Simulation summary

When VPd in Pmma (+1.5% uniaxial strain along [100], other dimensions held) is calculated with GGA-PBEsol, the DOS near EF (about ±0.2 eV) is 1.262 states/eV per atom, the mean Fermi speed is 2.695 10⁵ m/s, the strain energy Es is 3.604 meV per atom and the longitudinal stress in uniaxial tension (+) or compression (−) is 5.328 GPa.
We ran optB88-vdW on AgCuGe2Sr in #119 and found that its DOS near EF (about ±0.2 eV) is 0.326 states/eV per atom.
When Al3NiW2 in #166 (cell parameters taken from Ta2NiAl3) is calculated with r2SCAN+rVV10, the DOS near EF (about ±0.2 eV) is 0.421 states/eV per atom.
We ran GGA-PBEsol on RuTi3 in #223 and found that its DOS near EF (about ±0.2 eV) is 1.422 states/eV per atom.
When Ge6NbTi2 in #21 is calculated with HSE, the DOS near EF (about ±0.2 eV) is 0.271 states/eV per atom.
We ran HSE on Ge3S2SeTe3 in #146 and found that its DOS near EF (about ±0.2 eV) is 0.386 states/eV per atom.
We ran MN15-L on Ca2Cl3O2 in #12 (ε_[100] = -2%, uniaxial) and found that its DOS near EF (about ±0.2 eV) is 0.583 states/eV per atom.
When Al2CuZr in #123 is calculated with LDA, the DOS near EF (about ±0.2 eV) is 0.379 states/eV per atom and the mean Fermi speed is 5.572 10⁵ m/s.
We ran MS1 on NbNi2 in #71 (+2.4% (001) biaxial strain) and found that its DOS near EF (about ±0.2 eV) is 0.694 states/eV per atom, its mean Fermi speed is 3.644 10⁵ m/s, its strain energy Es is 15.54 meV per atom and its direction-averaged in-plane stress σip (positive for tension) is 8.143 GPa.
We ran OFR2 on Au3BiInSn in #146 and found that its DOS near EF (about ±0.2 eV) is 0.414 states/eV per atom.
When Mg2Os2P in #127 is calculated with LDA, the DOS near EF (about ±0.2 eV) is 0.246 states/eV per atom.
We ran HSE on AuCsF6Rb in #8 (+3% (010) biaxial strain, out-of-plane dimension fixed) (remark: doubtful: the average over energy may be far from the value at the Fermi level itself, and can even change the other way) and found that its DOS near EF (about ±0.2 eV) is 0.587 states/eV per atom.
When AsB4N2P in #160 (-1.5% axial strain along [0001] at fixed cross-section) is calculated with TM, the DOS near EF (about ±0.2 eV) is 0.026 states/eV per atom.
We ran HSE on HfZrCu in P4/nmm and found that its DOS near EF (about ±0.2 eV) is 0.440 states/eV per atom.
When NbW in #227 (-3% axial strain along [001] at fixed cross-section) is calculated with rSCAN, the DOS near EF (about ±0.2 eV) is 0.594 states/eV per atom, the mean Fermi speed is 7.826 10⁵ m/s, the strain energy Es is 21.08 meV per atom and the longitudinal stress in uniaxial tension (+) or compression (−) is -13.41 GPa.
We ran vdW-DF3-opt1 on AuLaPdRh in #47 and found that its DOS near EF (about ±0.2 eV) is 0.426 states/eV per atom and its mean Fermi speed is 5.005 10⁵ m/s.
We ran HSE on AgMgPdY in #216 and found that its DOS near EF (about ±0.2 eV) is 0.526 states/eV per atom and its mean Fermi speed is 7.581 10⁵ m/s.
We ran HSEsol on Al2Hf6Pt in #189 and found that its DOS near EF (about ±0.2 eV) is 0.569 states/eV per atom.
We ran HSE on GaZr5 in #65 (remark: doubtful: the average over energy may be far from the value at the Fermi level itself, and can even change the other way) and found that its DOS near EF (about ±0.2 eV) is 0.857 states/eV per atom.
When Hf2PtTa3 in #166 is calculated with LDA, the DOS near EF (about ±0.2 eV) is 0.734 states/eV per atom.
We ran HSE on CaZnSi2 in R-3m (remark: doubtful) and found that its DOS near EF (about ±0.2 eV) is 0.337 states/eV per atom.
When SnTe in Cmcm is calculated with optB88-vdW, the DOS near EF (about ±0.2 eV) is 0.255 states/eV per atom and the mean Fermi speed is 5.289 10⁵ m/s.
Experimentally, unstrained CoFe (Pm-3m) has an ordered moment of 2.9 μB (for Fe). When B2 CoFe in Pm-3m (-3% biaxial strain in the (111) plane, other dimensions held) is calculated with mTASK, the DOS near EF (about ±0.2 eV) is 0.213 states/eV per atom, the mean Fermi speed is 9.237 10⁵ m/s, the spin polarization around the Fermi energy is 5.48 % and the largest local spin magnetic moment μ_spin is 3.012 μB.
We ran SOGGA on AgBaInMg2 in #107 and found that its DOS near EF (about ±0.2 eV) is 0.763 states/eV per atom.
When Cd2Ti in #191 is calculated with GGA-PBEsol, the DOS near EF (about ±0.2 eV) is 0.976 states/eV per atom, the mean Fermi speed is 2.873 10⁵ m/s, the spin polarization around the Fermi energy is -0.09 %, the Voigt–Reuss–Hill shear modulus is 47.87 GPa, the Hill Young's modulus EH is 123.1 GPa and the single-crystal elastic constant C11 is 176.8 GPa.
We ran r²SCAN on MoNb6In in Pm-3 (remark: doubtful) and found that its DOS near EF (about ±0.2 eV) is 0.722 states/eV per atom.
When Co3NiRh2Ti2 in #69 (ε_[001] = -1.2%, uniaxial) is calculated with mBEEF, the DOS near EF (about ±0.2 eV) is 0.748 states/eV per atom.
When C5Si3TiW in #156 (-2.4% axial strain along [11-20] at fixed cross-section) is calculated with r2SCAN+D3(BJ)-ATM+SOC (remark: doubtful: the cells may differ in a second way, such as a distortion that only some of them made, so their differences needn't come from the stated change), the DOS near EF (about ±0.2 eV) is 0.228 states/eV per atom, the strain energy Es is 6.406 meV per atom and the longitudinal stress in uniaxial tension (+) or compression (−) is -9.254 GPa.
We ran AM05 on MgNi2ScY in #119 (cell parameters taken from MgYScPt2) and found that its DOS near EF (about ±0.2 eV) is 0.919 states/eV per atom.
We ran LDA on Al3BaZn in #107 and found that its DOS near EF (about ±0.2 eV) is 0.339 states/eV per atom.
When AgCuZn2 in I-4m2 is calculated with BEEF-vdW, the DOS near EF (about ±0.2 eV) is 0.238 states/eV per atom, the mean Fermi speed is 12.52 10⁵ m/s, the ħω_p (directional average) is 8.469 eV, the bare in-plane plasma frequency ωp,ab is 9.089 eV, the mean ρ0 × λ over crystal directions is 9.264 10⁻¹⁶ Ω m² and the in-plane ρλ product is 8.242 10⁻¹⁶ Ω m².
When FeNi2RuY4 in #139 is calculated with HSE, the DOS near EF (about ±0.2 eV) is 0.285 states/eV per atom.